First-principles data

According to LDA, ZrTeHI in R3m has a ΔEf of -1.11 eV/atom. At the r²SCAN+D3(BJ) level, SnPt2Se6 in P-3m1 (at 8 GPa) shows an a-axis length of 3.722 Å, a lattice constant c of 14.81 Å, a density of 9.185 g/cm^3, an average distance from each atom to its closest neighbor of 2.547 Å and an average nearest-neighbor distance at the 6-coordinate Sn site of 2.662 Å. At the HSE06 level, Cs2VI3F in Immm shows a cell volume per atom of 37.6 Å3/atom. According to PET-MAD-S 1.6 (machine-learned potential), ordered Hf0.2Zr0.8 in Immm (+1% biaxial strain in the (010) plane) has a lowest zone-center optical phonon frequency (negative if imaginary) of 72.47 cm^-1. At the G0W0+BSE level, NaSe in P-1 shows a binding energy Eb of the lowest-energy direct exciton of 0.656 eV, a lowest dipole-allowed exciton energy of 2.639 eV and a n at 589 nm including e–h interaction of 2.386. According to PET-MAD-S 1.6 (machine-learned potential), Zn7Al in Fm-3m has a ΔEf of 0.02 eV/atom. At the HSE06 level, SrHfPd2Al in I-4m2 shows a density of states within about 0.2 eV of the Fermi energy of 0.726 states/eV per atom. At the r²SCAN+SOC level, Ba2CaAl in P4/mmm (on the lattice of Sr2CaAl) shows a density of states within about 0.2 eV of the Fermi energy of 0.784 states/eV per atom.